compound; symmetry; functional; result
CdAlAsSe; R3m; r2SCAN meta-GGA; formation enthalpy -0.68 eV per atom
trirutile-type NiTa₂O₆; -; r²SCAN+U, with HSE06's ε∞; highest phonon frequency at Γ with the non-analytical term correction 886 cm^-1